{"compound": "Rb3VO(CO3)(O2)2", "space_group": "Cm, No. 8", "system": "holes", "method": "r2SCAN with spin–orbit coupling", "remark": "The holes are so heavy that they may hop rather than move in bands, which the calculation assumes", "(PF/τ)_max (300 K) [×10¹⁰ W/(m K² s)]": 2.4, "(PF/τ)_max (600 K) [×10¹⁰ W/(m K² s)]": 1.5, "(PF/τ)_max (900 K) [×10¹⁰ W/(m K² s)]": 1.1}
{"compound": "SrMgB2O5", "space_group": "P21/c, No. 14", "method": "r2SCAN", "Δa/a0 in percent at a ΔV/V0 of 1%": 0.70, "percentage b-axis strain at 1% volumetric strain": 0.18, "relative change in cell parameter c (%) for a relative volume change of 1%": 0.11}
{"compound": "ZnGeF6", "space_group": "R-3, No. 148", "method": "r2SCAN", "remark": "without LO-TO splitting", "maximum zone-center phonon frequency (no LO-TO splitting) [cm⁻¹]": 661}
{"compound": "CrNb3(PO4)6", "space_group": "R3", "method": "r2SCAN+U", "√⟨u_c²⟩ of O at 298 K [angstrom]": 0.114, "root-mean-square displacement of oxygen perpendicular to the c axis at 298 K [angstrom]": 0.110}